tetragonal ZrRuIn5 (space group P4/mmm) by r2SCAN → dip position in the reflection spectrum 640 nm, reflectivity at the dip 46 %
cubic Pd4AuSe8 (space group F-43m) by r2SCAN → dip position in the reflection spectrum 460 nm, reflectivity at the dip 48 %
rhombohedral ScTiAs2 (space group R-3m) by r2SCAN → dip position in the reflection spectrum 530 nm, reflectivity at the dip 41 %
Ti6RhP2 (space group P-62m) by r2SCAN → dip position in the reflection spectrum 430 nm, reflectivity at the dip 49 %
tetragonal Y4Al2O (space group I4/mmm) by r2SCAN → dip position in the reflection spectrum 390 nm, reflectivity at the dip 36 %
cubic ZrCoIrSn (space group F-43m) by r2SCAN → dip position in the reflection spectrum 620 nm, reflectivity at the dip 46 %
tetragonal Ti3Cu4 (space group I4/mmm) by r2SCAN → dip position in the reflection spectrum 400 nm, reflectivity at the dip 44 %
Mg5Ga3 (space group Fmmm) by r2SCAN → dip position in the reflection spectrum 740 nm, reflectivity at the dip 76 %
tetragonal Ta2RuPt (space group I4/mmm) by r2SCAN → dip position in the reflection spectrum 740 nm, reflectivity at the dip 47 %
monoclinic Zr2Pd4Pt (space group C2/m) by r2SCAN → dip position in the reflection spectrum 580 nm, reflectivity at the dip 46 %
Gd2RuOsP2O2 (space group P-4m2) by r2SCAN → dip position in the reflection spectrum 420 nm, reflectivity at the dip 31 %
monoclinic Ba3Ag2Ge2 (space group C2/m) by r2SCAN → dip position in the reflection spectrum 720 nm, reflectivity at the dip 41 %
monoclinic Rb2LaThS4 (space group P2/m) by r²SCAN+rVV10 → dip position in the reflection spectrum 520 nm, reflectivity at the dip 10 %
tetragonal Ca6As2ON (space group P4/mmm) by r2SCAN → dip position in the reflection spectrum 730 nm, reflectivity at the dip 6 %
cubic HfRhPdAl (space group F-43m) by r2SCAN → dip position in the reflection spectrum 520 nm, reflectivity at the dip 33 %
orthorhombic Zr5Si2Sb2 (space group Cmce) by r2SCAN → dip position in the reflection spectrum 440 nm, reflectivity at the dip 40 %